Formula & Symmetry & Theory & Vacuum work function [eV] \\
\hline
Ag$_{6}$ZnIn$_{2}$(301) & P4$_{2}$/mnm & DFT-r2SCAN & 4.45 \\